{"formula": "cubic Ba₄Al₆O₁₂Se", "sg": "I4̄3m", "xc": "GGA-PBEsol", "remark": "without LO-TO splitting", "highest-frequency Γ mode without LO–TO splitting [cm-1]": 932}
{"formula": "tetragonal Fe₃Ir", "sg": "P4/mmm", "case": "+3.6% biaxial strain parallel to (001)", "xc": "PBEsol+DMFT", "largest lasting magnetic moment of any d shell in the paramagnetic regime [Bohr magnetons]": 2.299, "largest instantaneous d-shell magnetic moment [Bohr magnetons]": 2.643}
{"formula": "rhombohedral La₃Se₄", "sg": "R3̄m", "xc": "DFT-LDA", "DOS within ~0.2 eV of E_F [states/eV per atom]": 0.303}
{"formula": "orthorhombic CaSn₂ZnO₄", "sg": "Imm2", "xc": "SevenNet-l3i5+D3(BJ) (machine-learned potential)", "remark": "without LO-TO splitting", "highest-frequency Γ mode without LO–TO splitting [cm-1]": 516}
{"formula": "triclinic Sr₄PSbICl", "sg": "P1", "xc": "r2SCAN meta-GGA", "electron band mass [m_e]": 0.54}
{"formula": "cubic Zr₂FeRh", "sg": "Fm3̄m", "xc": "r2SCAN meta-GGA", "atomic volume [A^3/atom]": 17.2}
{"formula": "hexagonal BaZn₂Si", "sg": "P6₃/mmc", "xc": "DFT-LDA", "remark": "doubtful: it includes the strain energy of another functional's geometry", "enthalpy of formation [eV/atom]": -0.18}
{"formula": "Ag3Cu2NiSn2", "sg": "R3m", "case": "at 12 GPa", "xc": "PET-OMat-S (machine-learned potential)", "atomic volume [A^3/atom]": 15.2}
{"formula": "monoclinic Co₂Ni₂AgAl₅", "sg": "P2/m", "case": "external pressure of 6 GPa", "xc": "LAK", "DOS within ~0.2 eV of E_F [states/eV per atom]": 0.436}
{"formula": "orthorhombic Ba₂ZnMg", "sg": "Imm2", "case": "with the lattice vectors of Ba₂ZnAl", "xc": "HSE12s+SOC", "mean Fermi speed [10⁵ m/s]": 3.828}
{"formula": "orthorhombic Ga₄Al₃P₄As₃", "sg": "Imm2", "xc": "GGA-PBEsol", "compression modulus [GPa]": 79}
{"formula": "monoclinic YLuTi₂O₇", "sg": "C2", "xc": "MACE-MPA-0 (machine-learned potential)", "lowest optical phonon frequency at Γ (imaginary shown as negative) [cm-1]": 105.5}
{"formula": "URh2Si2", "sg": "I4/mmm", "xc": "AM05", "remark": "doubtful: it includes the strain energy of another functional's geometry", "enthalpy of formation [eV/atom]": -0.82}
{"formula": "rhombohedral Ca₂LaAg₂In₇", "sg": "R3̄m", "xc": "rVV10", "DOS within ~0.4 eV of E_F [states/eV per atom]": 0.458}
{"formula": "monoclinic YAgAl", "sg": "C2/m", "xc": "r2SCAN meta-GGA", "enthalpy of formation [eV/atom]": -0.46}
{"formula": "monoclinic Cd₃Zn₂Te₅", "sg": "Cm", "xc": "PET-OMat-S (machine-learned potential)", "enthalpy of formation [eV/atom]": -0.46}